crystal & symmetry & system & method & total energy per atom referenced to zero strain [meV per atom] & average in-plane stress (tensile positive) [GPa] \\
\hline
GeSi2 & Cm & -0.75% biaxial strain in the (001) plane & PBEsol & 1.272 & -1.270 \\